Simulation summary

* Cs4Ti2S5 (space group Cm): PET-OMat-S (machine-learned potential) (remark: without LO-TO splitting) ω_max(Γ) 456 cm⁻¹
* GeTa4C4Sn (space group P3m1): LAK (remark: doubtful: it includes the strain energy of another functional's geometry) heat of formation 0.10 eV/atom